Task: estimate the PBEsol result for the band of the Si-O stretch of OH bonded to Ru and Si (one mode per cell) at the reacting site before the step O-Ru(EtCp)* + N2H4 → O-Ru(NHNH2)* + EtCpH (earlier: Ru(EtCp)(dmpd) binds at O-H and loses dmpd as Hdmpd; dmpd = 2,4-dimethylpentadienyl) on (101) surface of α-cristobalite SiO2 with 4.9 Q³ silanols/nm² (1.6 nm² surface cell) (remark: not checked against measurements; another conformer than in r2SCAN+rVV10).
Answer: IR intensity per cell with the field normal to the surface 57 km/mol

Q: What does r2SCAN+rVV10 give for the band of the up-and-down vibration of H bonded to three Co (mixed with the in-plane vibration of H bonded to three Co; 16 modes per cell) on Co(0001), with a full layer of H in fcc hollows (0.8 nm² surface cell) (remark: not checked against measurements)?
A: The IR intensity per cell with the field normal to the surface is 5.3 km/mol.

Q: What does PBEsol give for the band of the umbrella of CH3 bonded to C (3 modes per cell) at the reacting site after the step Si-H* + Hf(NEtMe)4 → Si-Hf(NEtMe)3* + HNEtMe on Si0.5Ge0.5(100)-(2×1) with the single dangling bond of every dimer atom passivated by H (1.2 nm² surface cell) (remark: not checked against measurements; one random arrangement of the alloy; the product may have lower forms; rough, from few k-points)?
A: The per-cell infrared absorption intensity summed over x and y in the surface plane is 93 km/mol.

Task: estimate the rev-vdW-DF2 result for the band of the symmetric N-H stretch of hydrogen-bonded NH2 bonded to Si (one mode per cell) at the reacting site after the step N-H* + SiMe3(NMe2) → N-SiMe3* + HNMe2 on (10-10) face of beta-Si3N4 carrying 4.5 NH2 sites and 4.5 NH sites per nm² (1.3 nm² surface cell) (remark: not checked against measurements; the product may have lower forms).
Answer: IR intensity per cell with the field normal to the surface 3.1 km/mol